DFT results

Compound & Space group & System & Theory & Remark & Energy of formation [eV per atom] \\
\hline
monoclinic Ga4Al2N5Sb & Pm & - & PET-MAD-S 1.6 (machine-learned potential) & - & -0.5 \\
monoclinic HfZr2TiO8 & P2 & P2-ordered, unlike-pair fraction 25% & SevenNet-0+D3(BJ) (machine-learned potential) & - & -3.3 \\
orthorhombic CuGaO2 & Cmmm & - & DFT (PBE) & - & -1.1 \\
CuAgTa2O6 & R32 & - & DFT (PBE) & - & -2.0 \\
orthorhombic MnGeO4 & Cmmm & - & DFT (PBE) & not the ground state & -1.6 \\
monoclinic Fe3WSb4 & P2/m & - & DFT (PBEsol) & - & 0.1 \\
trigonal Sc2YN3 & P-3m1 & - & DFT (PBEsol) & - & -2.0 \\
monoclinic RbCuFeF6 & C2/c & - & PBE+U & - & -2.5 \\
HfTiSiGe & Pm & - & SevenNet-0 (machine-learned potential) & - & -0.7 \\
tetragonal Na2PdI6 & I4/mmm & - & DFT (r2SCAN) & - & -0.8 \\
Y2GaAlN4 & Cm & - & DFT (LDA) & doubtful: it includes the strain energy of another functional's geometry & -1.3 \\
Ca3In & Fm-3m & - & DFT (LDA) & - & -0.3 \\
GeSnSe2Te & R3m & - & rVV10 & - & -0.2 \\
hexagonal LaAuGe & P63mc & - & DFT (PBE) & - & -0.9 \\
zinc-blende SnSb & - & - & DFT (PBEsol) & - & 0.2 \\
hexagonal GaBC & P-6m2 & - & rev-vdW-DF2 & doubtful: it includes the strain energy of another functional's geometry & 0.2 \\
cubic PdAuAgIn & F-43m & - & DFT (PBEsol) & doubtful: it includes the strain energy of another functional's geometry & -0.2 \\
CsKBr2 & P-3m1 & - & DFT (PBEsol) & - & -1.8 \\
RbHgCl3 & Pm-3m & - & PET-MAD-S 1.6 (machine-learned potential) & - & -1.4 \\
orthorhombic Cd5Ga3 & Pmmm & - & DFT (PBEsol) & - & 0.1 \\
tetragonal Eu2Mn9Ru5 & I-42m & - & PBE+U & - & 0.3 \\
orthorhombic PtIrAlAs & Pmn21 & - & MACE-MPA-0 (machine-learned potential) & - & -0.5 \\
orthorhombic AlAgCu & Imma & - & PET-MAD-S 1.6 (machine-learned potential) & - & 0.1 \\
trigonal LaY2ScO6 & P3m1 & - & revPBE & doubtful: it includes the strain energy of another functional's geometry & -3.2 \\